According to DFT (r2SCAN), the H interstitial at Si3N4/polar GaN interfaces (2.7 Å from interface 1 into the amorphous Si3N4 layer, Ga-polar GaN(0001) in contact with a-Si3N4, +2 charge state bonded to 1 N, -1 charge state bonded to 1 Si) (remark: one site in one model; the defect moves or rebonds away from this site; its depth differs with its charge; the same calculation in HSE06 missed its lab check) has a Fermi level position above the GaN VBM where the stable charge state changes between +1 and -1 of 2.34 eV. At the hybrid DFT (HSE06) level, an O vacancy plus H close to the interface between SiO2 and a polar face of GaN (interface 1, GaN (0001) (Ga face)/amorphous SiO2, d = 2.5 Å into the SiO2) (remark: one site in one model; a metastable level; the passivant doesn't stay bonded at the defect; the defect moves or rebonds away from this site; this method missed its lab check) shows a Fermi level position above the GaN VBM where the stable charge state changes between +3 and +2 of 2.74 eV. According to DFT (r2SCAN), an N vacancy with added H near the Al2SiO5/GaN(0001) interface (depth 1.5 Å in the GaN, Ga-polar (0001) face against Al2SiO5, interface 1) (remark: one site in one model; one charge is only metastable; the passivant doesn't stay bonded at the defect; includes a wider rearrangement of the stack; its depth differs with its charge; the same calculation in HSE06 missed its lab check) has a Fermi level position above the GaN VBM where the stable charge state changes between +2 and +1 of 2.96 eV and a Fermi level position above the GaN VBM where the stable charge state changes between 0 and -1 of 2.95 eV.